Sr₄Fe₃ZrO₁₂ in P4/mbm by PBEsol+DMFT at 600 K, paramagnetic => largest instantaneous local magnetic moment along one axis from DMFT 4.05 μ_B, largest screened local moment along one axis from paramagnetic DMFT 3.9 μ_B, paramagnetic DFT+DMFT gap 0.0 eV
FeTiO₃ (iron titanium trioxide) in Cc by PBEsol+DMFT at 600 K, paramagnetic => largest instantaneous local magnetic moment along one axis from DMFT 3.86 μ_B, largest screened local moment along one axis from paramagnetic DMFT 3.8 μ_B
Cs₂MnS₂ in Ibam by PBEsol+DMFT at 600 K, paramagnetic => largest instantaneous local magnetic moment along one axis from DMFT 4.74 μ_B, largest screened local moment along one axis from paramagnetic DMFT 4.7 μ_B, paramagnetic DFT+DMFT gap 2.7 eV
NiWO4 in P2/c by PBEsol+DMFT at 600 K, paramagnetic => largest instantaneous local magnetic moment along one axis from DMFT 1.89 μ_B, largest screened local moment along one axis from paramagnetic DMFT 1.8 μ_B, paramagnetic DFT+DMFT gap 3.2 eV [experiment: band gap = 2.97 eV (wolframite)]
MnP₂O₇ in P6₃/m by PBEsol+DMFT at 600 K, paramagnetic => largest instantaneous local magnetic moment along one axis from DMFT 3.15 μ_B, largest screened local moment along one axis from paramagnetic DMFT 3.0 μ_B, paramagnetic DFT+DMFT gap 2.5 eV
CaCoSi₂O₆ in C2/c by PBEsol+DMFT at 600 K, paramagnetic => largest instantaneous local magnetic moment along one axis from DMFT 2.90 μ_B, largest screened local moment along one axis from paramagnetic DMFT 2.9 μ_B, paramagnetic DFT+DMFT gap 4.5 eV
NaMn₃O₄ in C2/m by PBEsol+DMFT at 600 K, paramagnetic => largest instantaneous local magnetic moment along one axis from DMFT 4.74 μ_B, largest screened local moment along one axis from paramagnetic DMFT 4.7 μ_B, E_g (DMFT, paramagnetic) 0.0 eV
γs-lithium iron orthosilicate by PBEsol+DMFT at 600 K, paramagnetic => largest instantaneous local magnetic moment along one axis from DMFT 3.88 μ_B, largest screened local moment along one axis from paramagnetic DMFT 3.9 μ_B, paramagnetic DFT+DMFT gap 3.7 eV
Li₂FeO₃ in P-1 by PBEsol+DMFT at 600 K, paramagnetic => largest instantaneous local magnetic moment along one axis from DMFT 3.92 μ_B, largest screened local moment along one axis from paramagnetic DMFT 3.8 μ_B, paramagnetic DFT+DMFT gap 0.8 eV
Ca2CoTeO6 in P21/c by PBEsol+DMFT at 600 K, paramagnetic => largest instantaneous local magnetic moment along one axis from DMFT 2.88 μ_B, largest screened local moment along one axis from paramagnetic DMFT 2.9 μ_B, paramagnetic DFT+DMFT gap 2.2 eV
Zn₂Al₃CrO₈ in R-3m by PBEsol+DMFT at 600 K, paramagnetic => largest instantaneous local magnetic moment along one axis from DMFT 3.08 μ_B, largest screened local moment along one axis from paramagnetic DMFT 2.9 μ_B, paramagnetic DFT+DMFT gap 3.6 eV
pyrochlore manganese pyroantimonate by PBEsol+DMFT at 600 K, paramagnetic => largest instantaneous local magnetic moment along one axis from DMFT 4.90 μ_B, largest screened local moment along one axis from paramagnetic DMFT 4.9 μ_B, paramagnetic DFT+DMFT gap 1.6 eV